{"formula": "Li₉Fe₅F₂₀ (lithium iron fluoride)", "sg": "C2", "xc": "r2SCAN+U", "volume per atom [Å3/atom]": 11.0}